formula; symmetry; functional; ΔEf [eV atom⁻¹]; measured
Li2ZrWO6; R3; PBEsol; -2.6; -
LaTb4S6; Cmcm; r2SCAN; -2.4; -
Y4Bi3Te; I4/mmm; rev-vdW-DF2; -1.1; -
Zn2Pd3O8; C2/m; r²SCAN+U; -0.9; -
double perovskite Sr2CrTaO6; -; r²SCAN+U; -3.2; -
Bi16Se3; R-3m; r²SCAN+rVV10; -0.1; -
Y4O4S3; Amm2; r²SCAN+rVV10; -3.2; -
AlTi2O5; C2/m; HSE06; -3.1; -
Rh3Te2; Cmcm; r2SCAN; -0.3; -
Co3Se8; R-3; r2SCAN; -0.3; -
cuprostibite (Cu2Sb); -; r2SCAN; 0.0; formation enthalpy = -12.6 kJ/mol, or -0.0435 eV/atom (298 K)
BaGa2GeS6; P1; HSE06; -1.1; -